## scission of the Si-N bond of Si(OH)3-NHSiH3 (a Si3N4 model cluster) by HF2⁻ in aqueous solution, extra explicit waters: 3, etchant: 1 M, mechanism: associative
PBE0-D3(BJ)/SMD//B3LYP-D4 results
remark: this method missed its lab check
complexation free energy at 25 °C (reactant complex minus separated reactants): 6.8 kJ/mol
ΔG at 25 °C from the separated reactants to the first transition state (Si–F bond formation with hydrogen transfer): 49.2 kJ/mol
G_rel of the 1st intermediate (adduct, T = 25 °C, referenced to separated reactants): 32.4 kJ/mol
G(TS2, 2 H transfers) − G(separated reactants) at 25 °C: 54.3 kJ/mol
Gibbs energy ΔG of the 2nd intermediate (addition complex) relative to the infinitely separated reactants at 25 °C: 2.5 kJ/mol
ΔG(TS3, Si–N cleavage) vs. separated reactants at 25 °C: 12.3 kJ/mol

## Ge(OSiH3)3-SiH3 + OH⁻(aq) (Ge–Si cleavage, cluster model of SiGe under native oxide), extra explicit waters: 3, etchant: 1 M, mechanism: associative
r2SCAN-D4/SMD//B3LYP-D4 results
remark: this method missed its lab check
complexation free energy at 25 °C (reactant complex minus separated reactants): 35.1 kJ/mol
G_rel of the 1st intermediate (adduct, T = 25 °C, referenced to separated reactants): -16.1 kJ/mol
Gibbs energy at 25 °C of the second transition state, where the germanium–silicon bond breaks, referenced to infinitely separated reactants: 93.4 kJ/mol
G(INT2) − G(separated reactants) at 25 °C (bond broken, new group on the center): 86.7 kJ/mol
G(TS3, H transfer) − G(isolated reactants) at 25 °C: 79.3 kJ/mol
relative free energy of the product complex (PC) at 25 °C, with the sum of the isolated reactants set to zero: -51.5 kJ/mol

## splitting of the SiF2-Si bond by H2O at a (100)-type edge atom of a water-solvated ten-atom silicon cage with dangling bonds saturated by hydrogen, in neat water with 3 additional explicit waters, associative route
PBE0-D3(BJ)/SMD//B3LYP-D4 results
remark: this method missed its lab check
complexation free energy at 25 °C (reactant complex minus separated reactants): 32.0 kJ/mol
ΔG at 25 °C from the separated reactants to the first transition state (Si–O bond formation with hydrogen transfer): 43.0 kJ/mol
G_rel of the 1st intermediate (adduct, T = 25 °C, referenced to separated reactants): 30.1 kJ/mol
Gibbs energy change from the separated reactants to transition state 2 (Si–Si bond scission) at 25 °C: 56.6 kJ/mol
G(INT2) − G(separated reactants) at 25 °C (bond broken, new group on the center): 44.3 kJ/mol
TS3 Gibbs energy vs. free reactants (2 H transfers, 25 °C): 47.5 kJ/mol

## Si-F cleavage reaction between the OH⁻ anion and halogen-etched silicon in aqueous media (cluster model: Si(SiH3)3-F), extra explicit waters: 3, etchant: 1 M, mechanism: associative
ωB97M-V/C-PCM//B3LYP-D4 results
remark: this method missed its lab check
complexation free energy at 25 °C (reactant complex minus separated reactants): 19.2 kJ/mol
G_rel of the intermediate (adduct, 25 °C, separated reactants as reference): -22.3 kJ/mol
Gibbs energy at 25 °C of the second transition state, where the silicon–fluorine bond breaks, referenced to infinitely separated reactants: -11.3 kJ/mol
relative free energy of the product complex (PC) at 25 °C, with the sum of the isolated reactants set to zero: -33.9 kJ/mol

## wet chemical oxidation of the Si-Si bond of SiH2(OH)-SiH(SiH3)2 (Si cluster model) with aqueous H2O2, with 3 extra water molecules treated explicitly, 1 mol L⁻¹ etchant, oxidation via a multistep mechanism
PBE0-D3(BJ)/SMD//B3LYP-D4 results
remark: this method missed its lab check
complexation free energy at 25 °C (reactant complex minus separated reactants): 20.9 kJ/mol
G_rel of the 1st intermediate (adduct, T = 25 °C, referenced to separated reactants): 65.4 kJ/mol
G(TS2, 2 H transfers) − G(separated reactants) at 25 °C: 67.5 kJ/mol
Gibbs energy ΔG of the 2nd intermediate (addition complex) relative to the infinitely separated reactants at 25 °C: 43.1 kJ/mol
Gibbs energy of the third transition state relative to the separated reactants (Si-O forms, Si-Si breaks, O-O breaks and H transfer, 25 °C): 74.6 kJ/mol
relative free energy of the product complex (PC) at 25 °C, with the sum of the isolated reactants set to zero: -474.3 kJ/mol

## Si(SiH3)2(OH)-SiH3 + HO2⁻ reaction in water (Si–Si bond oxidation, silicon cluster model), with 3 extra water molecules treated explicitly, 1 mol L⁻¹ etchant, oxidation via a multistep mechanism
ωB97M-V/SMD//B3LYP-D4 results
remark: this method missed its lab check
complexation free energy at 25 °C (reactant complex minus separated reactants): -14.3 kJ/mol
ΔG of TS1 for Si-O bond formation at 25 °C with respect to the separate reactants: 16.3 kJ/mol
G_rel of the intermediate (adduct, 25 °C, separated reactants as reference): 0.8 kJ/mol
TS2 free energy relative to the sum of the isolated reactants (Si-O forms as Si-Si and O-O break with H transfer, T = 25 °C): 15.3 kJ/mol
relative free energy of the product complex (PC) at 25 °C, with the sum of the isolated reactants set to zero: -531.7 kJ/mol

## aqueous cleavage of the Si-N bond of SiCl(OH)2-NHSiH3 (a cluster model of nitride with leftover Cl) by HF with H3O⁺, explicit solvation by 3 extra waters, 1 molar etchant in preassociated form, associative channel
ωB97M-V/C-PCM//B3LYP-D4 results
remark: this method missed its lab check
complexation free energy at 25 °C (reactant complex minus separated reactants): 21.5 kJ/mol
ΔG of TS1 for Si-F bond formation at 25 °C with respect to the separate reactants: 38.1 kJ/mol
G_rel of the intermediate (adduct, 25 °C, separated reactants as reference): -25.5 kJ/mol
Gibbs energy at 25 °C of the second transition state, where the silicon–nitrogen bond breaks, referenced to infinitely separated reactants: 3.5 kJ/mol
relative free energy of the product complex (PC) at 25 °C, with the sum of the isolated reactants set to zero: -73.4 kJ/mol

## aqueous hydrolysis of the Si-N bond of Si(NH2)3-NH2 (Si3N4 cluster model) assisted by F⁻, extra explicit waters: 3, etchant: 1 M, mechanism: associative
PBE0-D3(BJ)/SMD//B3LYP-D4 results
remark: this method missed its lab check
complexation free energy at 25 °C (reactant complex minus separated reactants): 15.3 kJ/mol
ΔG of TS1 for Si-O bond formation at 25 °C with respect to the separate reactants: 88.3 kJ/mol
G_rel of the intermediate (adduct, 25 °C, separated reactants as reference): 8.2 kJ/mol
Gibbs energy at 25 °C of the second transition state, where the silicon–nitrogen bond breaks, referenced to infinitely separated reactants: 22.1 kJ/mol
relative free energy of the product complex (PC) at 25 °C, with the sum of the isolated reactants set to zero: -29.8 kJ/mol

## the aqueous cleavage of the Si-N bond of SiF3-N(SiH3)2 (a cluster model of silicon nitride) by HO2⁻ (keeping its O-O bond), 3 further explicit waters, etchant at 1 mol/L, associative path
LC-ωPBE-D3(BJ)/SMD//B3LYP-D4 results
remark: this method missed its lab check
complexation free energy at 25 °C (reactant complex minus separated reactants): 24.1 kJ/mol
G_rel of the 1st intermediate (adduct, T = 25 °C, referenced to separated reactants): -57.6 kJ/mol
ΔG(separated reactants → transition state 2) for forming the Si–O bond at 25 °C: -24.6 kJ/mol
Gibbs energy ΔG of the 2nd intermediate (addition complex) relative to the infinitely separated reactants at 25 °C: -31.8 kJ/mol
TS3 Gibbs energy vs. free reactants (4 H transfers, 25 °C): -0.1 kJ/mol
G_rel of the 3rd intermediate (adduct, T = 25 °C, zero at isolated reactants): -50.9 kJ/mol

## aqueous cleavage of the Si-O bond of Si(OH)2-O in the ring Si(OH)2O(SiH2O)4 (a cluster model of SiO2) by acid hydrolysis with H3O⁺, extra explicit waters: 3, etchant: 1 M, mechanism: associative
ωB97M-V/C-PCM//B3LYP-D4 results
remark: this method missed its lab check; probably too high, as the hydronium must stay beside the bond
complexation free energy at 25 °C (reactant complex minus separated reactants): 31.0 kJ/mol
ΔG of TS1 for Si-O bond formation at 25 °C with respect to the separate reactants: 81.0 kJ/mol
G_rel of the 1st intermediate (adduct, T = 25 °C, referenced to separated reactants): 84.6 kJ/mol
Gibbs energy ΔG of transition state 2 (transfer of hydrogen) relative to the infinitely separated reactants at 25 °C: 91.8 kJ/mol
Gibbs energy ΔG of the 2nd intermediate (addition complex) relative to the infinitely separated reactants at 25 °C: 83.9 kJ/mol
ΔG(separated reactants → TS3, 25 °C) for Si–O cleavage coupled with 2 H transfers: 94.5 kJ/mol

## peracetic acid (PAA) oxidation of the Si–Si bond of the Si model cluster SiH(OH)2–SiH3 in aqueous solution, with 3 extra water molecules treated explicitly, 1 mol L⁻¹ etchant, oxidation via a multistep mechanism
ωB97M-V/C-PCM//B3LYP-D4 results
remark: this method missed its lab check
complexation free energy at 25 °C (reactant complex minus separated reactants): 20.7 kJ/mol
G_rel of the intermediate (adduct, 25 °C, separated reactants as reference): 80.5 kJ/mol
TS2 free energy relative to the sum of the isolated reactants (Si-O forms as Si-Si and O-O break with H transfer, T = 25 °C): 76.7 kJ/mol
relative free energy of the product complex (PC) at 25 °C, with the sum of the isolated reactants set to zero: -540.2 kJ/mol

## the aqueous cleavage of the Si-O bond of Si(OH)2-O in the ring Si(OH)2O(SiH2O)3 (a cluster model of SiO2) by water, 3 further explicit waters, in pure water, associative path
LC-ωPBE-D3(BJ)/SMD//B3LYP-D4 results
remark: this method missed its lab check
complexation free energy at 25 °C (reactant complex minus separated reactants): 13.8 kJ/mol
ΔG of TS1 for Si-O bond formation at 25 °C with respect to the separate reactants: 55.0 kJ/mol
G_rel of the 1st intermediate (adduct, T = 25 °C, referenced to separated reactants): 53.3 kJ/mol
Gibbs energy ΔG of the 2nd intermediate (addition complex) relative to the infinitely separated reactants at 25 °C: 84.0 kJ/mol
relative free energy of the product complex (PC) at 25 °C, with the sum of the isolated reactants set to zero: 25.4 kJ/mol